| crystal | case | functional | remark | result |
|---|---|---|---|---|
| (3-dimethylaminopropyl)dimethylindium adsorbed on amorphous InGaZnO4 with 6.9 OH per nm² | undissociated, 0.86 molecules/nm² | r2SCAN+rVV10 | partly dissociated, with a bond stretched by over 18%; one small patch, and a learned potential made the glass; the surface is metastable, as it has a lower form; a bond of the surface opens | shortest bond from adsorbate In to surface O 2.25 Å; shortest bond from adsorbate N to surface Zn 2.14 Å; largest change in In-N bond length on adsorption 2.830 Å; largest change in C-N bond length on adsorption 0.022 Å; largest change in In-C bond length on adsorption 0.020 Å |
| In(NMe2)3 adsorbed on hydroxylated wurtzite ZnO(10-10), with 3.0 terminal OH, 3.0 bridging OH and 3.0 H2O per nm² | coverage 0.75 per nm², intact | r2SCAN+rVV10 | at best metastable, as a reacted form is lower in r2SCAN+rVV10; a bond of the surface opens | shortest bond from adsorbate In to surface O 2.15 Å; shortest hydrogen bond (O-H···N, from the surface's H to the acceptor) 1.71 Å; largest change in In-N bond length on adsorption 0.086 Å; largest change in C-N bond length on adsorption 0.011 Å |
| InMe3 adsorbed on hydroxylated anatase TiO2(001), with 4.7 terminal OH per nm² | undissociated, 0.78 molecules/nm² | r2SCAN+rVV10 | the real surface's reconstruction is left out | shortest bond from adsorbate In to surface O 2.35 Å; largest change in In-C bond length on adsorption 0.018 Å |
| InI₃ adsorbed on silanol-terminated α-cristobalite SiO₂(101), 4.9 single (non-geminal) silanols per nm² | undissociated, 0.61 molecules/nm² | r2SCAN+rVV10 | - | shortest bond from adsorbate In to surface O 2.26 Å; shortest hydrogen bond (O-H···I, from the surface's H to the acceptor) 2.70 Å; largest change in I-In bond length on adsorption 0.050 Å |
| InMe3 adsorbed on hydroxylated hexagonal La2O3(0001), with 10.0 OH per nm² | undissociated, 0.83 molecules/nm² | r2SCAN+rVV10 | one of several forms of this termination; the surface is metastable, as it has a lower form; a bond of the surface opens | shortest bond from adsorbate In to surface O 2.21 Å; largest change in In-C bond length on adsorption 0.033 Å |
| (3-dimethylaminopropyl)dimethylindium adsorbed on hydroxylated α-Al2O3(0001), with 15.3 bridging OH per nm² | undissociated, 0.73 molecules/nm² | r2SCAN+rVV10 | - | shortest bond from adsorbate In to surface O 2.72 Å; largest change in In-N bond length on adsorption 0.172 Å; largest change in In-C bond length on adsorption 0.019 Å; largest change in C-N bond length on adsorption -0.010 Å |
| In(NMe2)3 adsorbed on hydroxylated β-Ga2O3(010), with 5.8 terminal OH and 5.8 bridging OH per nm² | coverage 0.73 per nm², intact | r2SCAN+rVV10 | at best metastable, as a reacted form is lower in r2SCAN+rVV10; a bond of the surface opens | shortest bond from adsorbate In to surface O 2.17 Å; shortest bond from adsorbate N to surface Ga 2.05 Å; largest change in In-N bond length on adsorption 0.261 Å; largest change in C-N bond length on adsorption 0.046 Å; largest change in C-H bond length on adsorption -0.011 Å |